Tl2HgSiSe4 in No. 121, +3% equibiaxial strain in (100) / r2SCAN / volume 28.7 Å^3/atom
barium strontium cadmium sulfide Ba3SrCd2S6 in No. 8 / r2SCAN / heat of formation -1.83 eV/atom
H2Cd2O3 in No. 164 / r²SCAN+D3(BJ) / length of lattice vector a 3.407 Å / unit-cell edge length c 7.593 Å / crystal density 5.980 g/cc / average nearest-neighbor distance 1.540 Å
intermetallic Cr2MoRh6Pt3 in No. 12 / LDA / calculated band gap 0.00 eV
tin silicide SnSi5 in No. 156 / HSE06 / calculated smallest direct gap 1.099 eV / reciprocal of the direction-averaged inverse hole effective mass 0.203 m0
SnBr4 (tetrabromostannane) in No. 215, using the SnCl4 cell parameters / HSE06+D3 / calculated smallest direct gap 3.056 eV
ordered W0.2Mo0.8 in No. 166 / HSE06 / heat of formation 0.00 eV/atom
barium cadmium tungsten oxide Ba2CdWO6 in No. 87, pressure: 2 GPa / N12-SX / calculated smallest direct gap 5.056 eV
Ti3S5O in No. 157 / HSE06+D3(BJ) (remark: doubtful: the cell and its end members may not have kept one structure) / enthalpy of mixing ΔH_mix from the P-3m1 end members TiS2 and TiO2 30.36 meV per atom
chalcopyrite Ga0.5Al0.5N / LDA (remark: doubtful: it includes the strain energy of another functional's geometry) / E − E(P-4m2) -1.35 meV per atom
Zr4CuPdAs6 in I-42m / r2SCAN / crystal density 7.288 g/cc / average nearest-neighbor distance 2.705 Å / length of lattice vector a 5.266 Å / unit-cell edge length c 16.18 Å / mean nearest-neighbour (NN) distance of palladium for a coordination number of 8 2.762 Å / mean nearest-neighbour (NN) distance of copper for a coordination number of 8 2.769 Å
intermetallic CdSc2Ag in No. 123 / PET-OMat-S (machine-learned potential) / elastic tensor component C44 47.39 GPa / νH 0.309 / vL (polycrystal) 4.296 km/s / aggregate shear-wave velocity VS 2.260 km/s / elastic-constant Debye temperature TD 271.4 K
α-PbO2-type germanium(IV) oxide / HSE06 / calculated band gap 4.06 eV [experiment: GeO2 (rutile, P42/mnm): band gap = 4.68 eV]
GeSb2S2Te2 in R3m / M06-SX / calculated band gap 0.22 eV
MoSi5Ge6 in No. 156 / GFN1-xTB (tight binding) / lowest zone-center optical phonon frequency (negative if imaginary) 28.42 1/cm
IrO2 (iridium(IV) oxide) in No. 136, -3.6% equibiaxial strain in (110) / r2SCAN / strain component in the direction normal to (110) 2.188 %